Computed values

Formula	Space group	Theory	Relative increase in electrical resistivity with temperature at room temperature [% per K]	Resistivity ρ at T = 77 K [μΩ-cm]	ρ$_{wire}$ (8 nm, 300 K, best of three axes) [μΩ-cm]	Current-weighted MFP at room temperature [nm]	Drude relaxation time at room temperature [fs]	Electronic part of the thermal conductivity at room temperature derived from the electrical resistivity via the W–F law [W/(m·K)]
TaW	Imma	PBEsol + SOC	0.36	1.1	15	12	15	99
Ca2VIr3	P63/mmc	r²SCAN	0.36	5.8	34	5.9	9.7	21
SnTa$_3$S$_6$	P6$_3$/mcm	r²SCAN	0.37	12	70	5.4	12	10
Sc2CoAl4Ge2	I4/mmm	r²SCAN	0.38	2.6	36	13	23	32
CeRh$_3$	Pm$\bar{3}$m	PBEsol + SOC	0.36	2.0	18	7.2	14	61
Zr$_3$Ni$_4$Ge$_4$	Immm	r²SCAN	0.37	6.5	60	16	33	16
CaRh2P2	I4/mmm	r²SCAN	0.40	6.7	53	4.9	8.9	12
half-Heusler MgNiBi	F-43m	r²SCAN	0.36	1.7	23	12	15	74
MgPdPt$_4$Sb	P4/mmm	r²SCAN	0.35	2.0	25	17	21	72
Pt$_5$ZnP	P4/mmm	PBEsol + SOC	0.35	5.2	42	7.1	13	27
TaCr$_2$	Fd$\bar{3}$m	PBEsol + SOC	0.38	5.9	66	2.5	6.9	14
rock-salt InTe	-	r²SCAN	0.34	5.5	35	5.3	4.5	30